{"formula": "amorphous InGaZnO4 (cooled at 3 K/ps)", "case": "In atom (neighbours O at 2.04, 2.07, 2.11 and 2.11 Å; nearest metal Zn at 3.16 Å; 3.92 Å from the defect) at an O vacancy (charge +2; the missing O was bonded to 3 Ga; nearest metals Ga at 1.7 Å, Ga at 2.1 Å, Ga at 2.7 Å, Ga at 2.7 Å and In at 3.3 Å)", "xc": "r2SCAN", "remark": "such values missed their lab check, which had only other elements; a learned potential made the glass; includes a lasting rearrangement of the glass", "¹¹⁵In quadrupolar coupling constant C_Q [MHz]": -217, "ηQ": 0.24}